trigonal Zr2SnTe3Se3 [P3m1] by HSEsol → calculated E_gap 0.00 eV
NaLiMgZrSe4 [P2/m], -0.5% uniaxial strain along [100] by revPBE0 → calculated E_gap 2.06 eV